First-principles data

Within r²SCAN, an added Co atom in a-Ga2O3 (charge +3, mean over cells' lowest sites) (remark: a learned potential made the glass) is found to have a Bader charge of Co of 1.52 e and a net spin moment of 3 μB.

Within r²SCAN on r²SCAN+rVV10 geometries, a Co atom (in C11H10Co2O5; bonded to 4 C and Co, and to 2 W of the surface) of the adsorbed product of the step CCTBA → CO* + C11H10Co2O5* (CCTBA dissociates at its Co-C bond) on clean W(110) (coverage 0.88 per nm²) (remark: the product may have lower forms) is found to have a Bader charge of Co (ground state) of 0.34 e, a Bader charge of Co (with the core hole, counting its charge) of 0.24 e and an adsorbate's gain of Bader electrons with the core hole (which overstates the charge transfer) of 0.97.